PBEsol ΔSCF on r2SCAN+rVV10 geometries run on clean W(110) surface, C atom (in C5H13O2Si; bonded to 3 H and O; one of 2 alike) of reacted Si(nPr)(OMe)3 (split into C5H13O2Si (on W) and CH3O (on W)), surface concentration Γ = 0.67 nm⁻² (remark: not checked against measurements; other products may be lower) finished: core-level C 1s binding-energy shift (relative to C bonded to 3 H and O in gaseous Si(nPr)(OMe)3, a mean over 3 such atoms, after adding the adsorbate-free surface's work function) = -0.93 eV
HSE06 on r2SCAN geometries run on a-In-Ga-O (cation ratio In:Ga = 1:2), In atom (neighbours O at 2.13, 2.13, 2.14, 2.20, 2.21 and 2.31 Å; nearest metal Ga at 3.00 Å; 5.85 Å from the defect) at an O vacancy holding one H (charge 0; as H on metal; the missing O was bonded to 1 In and 2 Ga; nearest metals Ga at 1.8 Å, Ga at 1.9 Å, In at 2.5 Å, In at 3.3 Å and Ga at 3.4 Å) (remark: a learned potential made the glass; this form is never the stable one in HSE06) finished: s-projected atomic spin population (PAW sphere) = 0.002 electrons, α minus β p-electron population in the atom's PAW sphere = 0.002 electrons, d-orbital spin population in the atom's PAW sphere = 0.001 electrons
HSE run on diamond (C), substitutional Nb impurity, charge 0, spin 1/2, about D2d symmetry, nucleus: C with 4 C at 1.53 to 1.55 Å, 4.39 Å from the atom with the most spin, mean of 8 alike finished: principal ¹³C hyperfine coupling constant of smallest magnitude = 1.86 MHz, ¹³C hyperfine principal value A2 (intermediate in magnitude) = 1.93 MHz, largest-magnitude principal component of the carbon-13 HFC tensor = 2.60 MHz, part of the ¹³C hyperfine constant a_iso due to core-electron spin polarization = 0.03 MHz
HSE run on an N dangling bond (backed by two Si) with added H near the interface of Si3N4 on the polar faces of GaN, 3.4 Å into the amorphous Si3N4 from interface 2, the N face, (000-1), of GaN against Si3N4 (remark: one site in one model; the defect moves or rebonds away from this site; its rebonding leaves an atom further out short of a bond; a lower structure may be missing; a form with H as a separate proton is probably lower; not checked against measurements) finished: Eb (>0 bound) vs. interstitial H at 1.8 Å in a-Si3N4, EF = E_VBM(GaN) = -2.56 eV
transition-state theory on RPBE with PBEsol's prefactor run on Na adatom on Rh(111) (remark: the same calculation in r2SCAN+rVV10 missed its lab check on barriers; only a scale, as the barrier is under 3 kT) finished: surface-diffusion hop rate per path, lowest-barrier direction, 25 °C = 6.4e+11 s⁻¹, surface-diffusion hop rate per path, lowest-barrier direction, 100 °C = 7.1e+11 s⁻¹, surface-diffusion hop rate per path, lowest-barrier direction, 250 °C = 8.1e+11 s⁻¹, surface-diffusion hop rate per path, lowest-barrier direction, 400 °C = 8.7e+11 s⁻¹
r²SCAN run on a-In-Ga-O (cation ratio In:Ga = 3:1), O atom (bonded to 3 In and 1 Ga; 3.93 Å from the defect) at an O vacancy holding two H (charge 0; as two H on metals; the missing O was bonded to 3 In and 1 Ga; nearest metals In at 2.1 Å, Ga at 2.2 Å, In at 2.3 Å, In at 2.4 Å and In at 3.3 Å) (remark: such values missed their lab check; a learned potential made the glass) finished: ¹⁷O QCC (C_Q) = -3.43 MHz, quadrupolar asymmetry parameter ηQ = 0.41
harmonic transition-state theory on optB88-vdW//rev-vdW-DF2 run on the reaction Cu(dmap)2* → Cu(CH3N(CH3)CH2CH(CH2)O)(dmap)* + H* on Al-terminated θ-CuAl2(001) precovered with 5.5 C2H5 per nm², 1.83 nm² cell, dmap: 1-dimethylamino-2-propoxide (remark: the same calculation in rev-vdW-DF2 missed its lab check on clean surfaces' barriers; the surface itself rearranges; the layer rearranges into a higher form than its reference, and a lower one may exist; may be too fast, as any rise to the separated fragments isn't counted) finished: log10 of the probability of reaction per impinging gas molecule at 300 °C, provided the layer does not block it = -9.0
HSE06-D3(BJ)//r2SCAN+rVV10 with a ωB97M-V cluster correction run on OH-functionalized amorphous SiO2 (4.1 groups/nm²), reaction O-H* + O-Si(OH)3* → (O)2Si(OH)2* + H2O (condensation; following O-H* + SiCl4 → O-SiCl3* + HCl and then O-SiCl3* + H2O → O-SiCl2(OH)* + HCl and then O-SiCl2(OH)* + H2O → O-SiCl(OH)2* + HCl and then O-SiCl(OH)2* + H2O → O-Si(OH)3* + HCl; the grafted Si is bonded to one O of the surface), periodic cell with a 1.45 nm² cross section (remark: not checked against measurements; one patch of a glass that a learned potential made) finished: energy of reaction including desorption of the gaseous product = 0.72 eV, surface reaction energy before desorption of the gaseous product = 0.23 eV, desorption energy of the gaseous byproduct = 0.49 eV
PBEsol on rescaled r2SCAN geometries run on Cu (No. 225), free-standing 1.07 nm thick (100) film, 6 atomic planes, ordered array of 7.8 Cl adatoms per nm² on the upper surface (remark: this method missed its lab check on elements' work functions) finished: work function Φ averaged over both faces = 4.95 eV
r2SCAN+rVV10 run on short-circuited capacitor of tetragonal P4mm PbTiO3(001) with VN(001) electrodes, 16 cation planes thick, ending in TiO2 below and PbO above, rock-salt VN strained to fit the film, abrupt single-domain model, polarized away from the top interface (remark: not checked against measurements; the electrode is strained by up to 5.3%; sensitive to the k-mesh; carriers spilled into the film in r2SCAN+rVV10, so barriers and fields reflect a pinned band edge, not the interface) finished: out-of-plane electric field E_film (negative if opposed to the polarization P) = -0.2 MV/cm
BEEF-vdW on rescaled rev-vdW-DF2 geometries run on Hf substituting for one Si atom in the top layer of the Co/Si-terminated CoSi2(110) surface (remark: the same calculation in rev-vdW-DF2 missed its lab check on pure metals) finished: substitutional energy of Hf at the Si site (μ_Hf and μ_Si from the pure solids) = -0.04 eV, energy of segregation from the corresponding site 3.8 Å deep to this site (negative if favorable) = -0.38 eV
B3LYP-D4/C-PCM run on second transition state in the aqueous cleavage of the Si-O bond of Si(CH3)(OH)2-OSiH3 (a cluster model of a low-k organosilicate) by water, no further explicit waters, etchant at 1 mol/L, associative path; at this point: Si-O breaks and H transfer finished: Si(central)–O(leaving) bond length = 2.184 angstrom, imaginary frequency (absolute value) = 378 cm^-1
HSE run on anatase (TiO2), Co replacing Ti, charge -1, spin 2, about Cs symmetry, nucleus: O with 2 Ti at 1.92 to 1.93 Å and 1 Co at 1.96 Å, 1.96 Å from the atom with the most spin finished: ¹⁷O A-tensor eigenvalue of smallest magnitude = -7.30 MHz, oxygen-17 hyperfine interaction tensor eigenvalue with the middle absolute value = -14.7 MHz, largest-magnitude principal value of the ¹⁷O hyperfine tensor = -22.9 MHz, A_iso^core(¹⁷O) = 5.87 MHz
B2GP-PLYP-D3(BJ)//ωB97X-D3(BJ) run on the gas-phase dissociative electron attachment e⁻ + MgCl(NiPr2) → Mg(NiPr2) + Cl⁻ (remark: not checked against measurements) finished: thermochemical threshold Eth(0 K) = 1.39 eV
optB88-vdW//rev-vdW-DF2 run on reaction TiCpCl3(g) + 7/4 N2H4(g) → TiN(s) + CpH(g) + 3/4 N2(g) + 3 HCl(g) + NH3(g) (remark: this method missed its lab check, putting depositions too far uphill) finished: E_elec(products) − E_elec(reactants) = -0.15 eV, reaction Gibbs energy at 200 °C with all gaseous species at partial pressures of 1 bar = -2.53 eV, reaction Gibbs energy at 300 °C with all gaseous species at partial pressures of 1 bar = -2.92 eV, reaction Gibbs energy at 400 °C with all gaseous species at partial pressures of 1 bar = -3.31 eV
r²SCAN run on amorphous In-Ga-Zn oxide (In:Ga:Zn = 3:1:1), O atom (neighbours Ga at 1.85 Å (which has 3 O), In at 2.15 Å (5 O), In at 2.32 Å (5 O), In at 2.34 Å (5 O); 2.86 Å from the defect) at an O vacancy holding one H (charge 0; as H on metal; the missing O was bonded to 2 In and 2 Zn; nearest metals Zn at 1.8 Å, In at 2.1 Å, Zn at 2.5 Å, In at 2.5 Å and Zn at 3.7 Å) (remark: not checked against measurements; a learned potential made the glass; it may ionize in a larger cell; this form is never the stable one in HSE06) finished: ¹⁷O isotropic hfcc = -62.3 MHz, ¹⁷O hyperfine tensor eigenvalue closest to zero = -53.6 MHz, oxygen-17 principal hyperfine parameter A of intermediate magnitude = -53.7 MHz, largest-magnitude principal value of the ¹⁷O hyperfine tensor = -79.6 MHz